Crystal & Space group & Case & Functional & Remark & Result \\
\hline
LaRuSn3 & I4mm & (100) facet, 9.5 Å slab & r²SCAN & doubtful & density of states within about 0.2 eV of the Fermi level 0.578 states/eV per atom \\
VHfTaC3 & I4mm & (100) surface, 7.8 Å film & r2SCAN+rVV10 & - & density of states within about 0.2 eV of the Fermi level 0.382 states/eV per atom \\
Nb4V2C3 & P31m & (10-10) facet, 4.6 Å slab & HSE & - & density of states within about 0.2 eV of the Fermi level 0.639 states/eV per atom \\
HfTiZnGa & I-4m2 & - & r2SCAN+SOC & - & density of states within about 0.2 eV of the Fermi level 0.733 states/eV per atom; mean Fermi velocity 3.405 10⁵ m/s \\
Sc6Au5Ga & Cmmm & (010) facet, 21.4 Å slab & GGA-PBEsol & doubtful & density of states within about 0.2 eV of the Fermi level 0.736 states/eV per atom \\
Ba3Sr4 & I4/mmm & (101) facet, 9.5 Å slab & GGA-PBEsol & - & density of states within about 0.2 eV of the Fermi level 1.547 states/eV per atom \\
Pd2PtGe2 & Cmc21 & - & r²SCAN & - & density of states within about 0.2 eV of the Fermi level 0.326 states/eV per atom \\
Sc2HfRu3 & P4/mmm & (101) facet, 9.1 Å slab & HSE & - & density of states within about 0.2 eV of the Fermi level 0.417 states/eV per atom \\